First-principles data

| compound | case | functional | remark | result |
|---|---|---|---|---|
| reaction Al(acac)(CH3)* → Al(acac)* + CH3* on Al-terminated θ-CuAl2(001) | acac: acetylacetonate | optB88-vdW//rev-vdW-DF2 | this method puts whole depositions too far uphill; the surface itself rearranges | ΔE_rxn (species adsorbed separately) 0.73 eV |
| a-SiO₂ with an OH site density of 4.1 sites/nm² | reaction O-H* + HfCp(NMe2)3 → O-Hf(C5H5)(NMe2)2* + HNMe2 (HfCp(NMe2)3 = (cyclopentadienyl)tris(dimethylamido)hafnium) at a full inhibitor layer of butanoic acid (bound by nPrCOOH + OH* → C4H7O2* + H2O; 3.4 per nm²), less one molecule per cell,, supercell area of 1.45 nm² | r2SCAN+rVV10 | not checked against measurements; one patch of a glass that a learned potential made; the separated products may be too high; the slab has a lower form | ΔE, separated reactants → separated products -1.67 eV |
| amorphous Si3N4 with 4.3 NH2 and 4.3 NH per nm² | etch step (*N)3Si(NH2) + HF(g) + HF(g) → (*N)2SiF(NH2) + *NH + HF(g) (HF breaking the Si-N back bond, with a second HF as the proton's relay), one Si at the site coordinated before the step to N at 1.73, 1.73, 1.79 and 1.79 Å, 1.16 nm² simulation cell | rev-vdW-DF2//r2SCAN+rVV10 | not checked against measurements; its edge-sharing tetrahedra may be unusually reactive; one patch of a glass that a learned potential made; one site of one small amorphous model; the surface is metastable, as it has a lower form | E_rxn, isolated reactants to isolated products -1.79 eV; reaction energy from the separated reactants to the adsorbed products, before desorption -2.56 eV; energy of the desorbed gaseous product relative to its adsorbed state 0.77 eV |
| elementary step Ir(CH₃C(O)CC(CH₃)O)(ads) → Ir(ads) + CH₃C(O)CC(CH₃)O(ads) on the Ir(111) surface | - | RPBE//rev-vdW-DF2 | this method puts whole depositions too far uphill | ΔE_rxn (species adsorbed separately) 0.18 eV |
| porous organosilicate glass (SiCOH) with two methyl groups to three Si (modelled as Si27C18O45H54) | reaction Si-CH3 + NH3 → Si-NH2 + CH4 of one molecule with one Si-CH3 bond, at one 1.84 Å bond picked for a low transition state, with the attacked Si bonded to 3 O and 1 C, and the leaving C to 3 H and 1 Si at angles of 109°, 112° and 112° to the bond | PBE0-D3(BJ) on r2SCAN+rVV10 geometries | the same calculation in r2SCAN+rVV10 missed its lab check on reaction energies; the glass is a bond-switching model | net reaction energy (zero at infinitely separated molecule and glass, byproduct evolved as free gas, exothermic negative) -0.64 eV |
| CH₃OH_ads → CH₂OH_ads + H_ads on silicon-terminated NiSi₂(111) | - | RPBE//rev-vdW-DF2 | not checked against measurements | ΔE_rxn (species adsorbed separately) -0.16 eV |
| the reaction NH* + O* → OH* + N* on Mo(111) | - | RPBE//rev-vdW-DF2 | not checked against measurements | ΔE_rxn (species adsorbed separately) 0.00 eV |
| bare (100) facet of TiC | etch step NF3(g) → F (on 1 Ti) + NF2 (on 1 Ti) (NF3 breaking its N-F bond), cell area 1.21 nm² | RPBE//r2SCAN+rVV10 | not checked against measurements; the path was followed in a higher electronic state | reaction energy referenced to the separated reactants -1.33 eV |